Computed values

r2SCAN gives Ag1 Ti2 Zn1 in P4/mmm a worst-axis resistivity scaling figure of merit ρ0 × λ of 20.4 ×10⁻¹⁶ Ω m². r2SCAN gives B1 C1 Fe1 La1 in P4/nmm a worst-axis resistivity scaling figure of merit ρ0 × λ of 88.6 ×10⁻¹⁶ Ω m². r2SCAN predicts that Sb3 Ti2 Zn1 in P-4m2 has a worst-axis resistivity scaling figure of merit ρ0 × λ of 48.6 ×10⁻¹⁶ Ω m². r2SCAN gives Ni3 Ru3 V2 in Pmmm a worst-axis resistivity scaling figure of merit ρ0 × λ of 26.0 ×10⁻¹⁶ Ω m². r2SCAN gives Mo5 W2 in R-3m a worst-axis resistivity scaling figure of merit ρ0 × λ of 7.88 ×10⁻¹⁶ Ω m². r2SCAN predicts that Sc2MgPt4In in P4/mmm has a worst-axis resistivity scaling figure of merit ρ0 × λ of 9.99 ×10⁻¹⁶ Ω m². r2SCAN predicts that La3NiAl4 in Pmmn has a worst-axis resistivity scaling figure of merit ρ0 × λ of 29.1 ×10⁻¹⁶ Ω m². r2SCAN predicts that Zr6PtIn2 in P-62m has a worst-axis resistivity scaling figure of merit ρ0 × λ of 34.5 ×10⁻¹⁶ Ω m². r2SCAN predicts that Ni3Ru2Pt4 in C2/m has a worst-axis resistivity scaling figure of merit ρ0 × λ of 14.6 ×10⁻¹⁶ Ω m² and a spin polarization of the current of 2 %. r2SCAN gives Au2 Ge1 Pd1 Sr1 in Imm2 a worst-axis resistivity scaling figure of merit ρ0 × λ of 16.4 ×10⁻¹⁶ Ω m². r2SCAN predicts that Au8 Zr1 in I4/mmm has a worst-axis resistivity scaling figure of merit ρ0 × λ of 16.5 ×10⁻¹⁶ Ω m². r2SCAN gives CaY3In4 in R-3m a worst-axis resistivity scaling figure of merit ρ0 × λ of 24.2 ×10⁻¹⁶ Ω m².